Computed values

formula	space group	system	functional	remark	result	experimental value
Si5C3Ge2	C2	-	DFT-PBEsol	-	closest atom–atom distance 1.924 angstrom	-
Pd3P2S8	P-3m1	-	HSE06@PBE	-	computed largest E_g near the Fermi energy 2.594 eV; computed E_LUMO − E_HOMO 2.594 eV	optical gap = 2.2 eV (trigonal, approximate)
Sb3GaSe4Te2	Cm	sheet, 2 layers	DFT (LDA)	doubtful	ionisation energy 4.84 eV	-
trigonal Pd₂Si (palladium silicide)	P31m	-	DFT-PBE	-	density of states N(E) averaged over approximately E_F ± 0.4 eV 0.221 states/eV per atom	-
cubic PbTe (lead telluride)	Fm-3m	(110) slab, 13.5 Å slab	DFT-PBE	-	electron affinity 3.94 eV	PbTe (cubic, Fm-3m): electron affinity = 4.6 eV (298 K)
Mg2ZnS3	P-3m1	-	DFT-PBEsol	-	a-axis length 3.629 angstrom; lattice constant c 8.867 angstrom	-
trigonal Mg₂CdZn₃Se₆	P31m	-	DFT (LDA)	-	CBM effective mass 0.11 m_e	-
zincblende cadmium sulfide	-	(110) slab, 8.4 Å slab	DFT-PBE	-	average nearest-neighbor distance 2.499 angstrom; vertical distance between the film's topmost and bottommost nuclei 6.606 angstrom; closest atom–atom distance 2.482 angstrom	-
orthorhombic SnGeSi	Pmm2	-	DFT-PBEsol	-	density of states N(E) averaged over approximately E_F ± 0.4 eV 0.109 states/eV per atom	-
HfGeTe4	Cmc21	(110) surface, 7.7 Å film	DFT-r2SCAN	-	electron affinity 4.35 eV	-
perovskite KZnF3	Pm-3m	-	r2SCAN+D3(BJ)	-	CBM effective mass 0.46 m_e	-
tetragonal HfSiO₄ (hafnium silicate)	I4₁/amd	neutral V_O center, 36-site supercell	DFT-PBE	-	average displacement of first-nearest-neighbor atoms away from the defect site -0.219 angstrom; largest host-atom relaxation distance 0.229 angstrom	-
InGaSe2	P-3m1	sheet, 4 layers	r2SCAN+D3(BJ)	-	ionisation energy 5.33 eV	-
cubic La₄Sn₃	I-43d	-	SCAN	-	density of states N(E) averaged over approximately E_F ± 0.4 eV 0.557 states/eV per atom	-
tetragonal Al₂MnCu	P4/mmm	(110) slab, 8.0 Å slab	optB88-vdW	-	magnetization M 0.65 μB per atom	-
cubic spinel zinc thioaluminate	-	-	DFT-PBE	-	a-axis length 10.09 angstrom	a = 10.009 Å (α, spinel, single crystal)